{"formula": "rhombohedral magnesium cadmium mercury sulfide MgCdHg₃S₅", "sg": "R3m", "xc": "HSEsol", "calculated band gap [eV]": 0.99}
{"formula": "monoclinic Ta₆Nb₂CN₃", "sg": "P2/m", "xc": "r2SCAN", "density of states within about 0.4 eV of the Fermi level [states/eV per atom]": 0.398}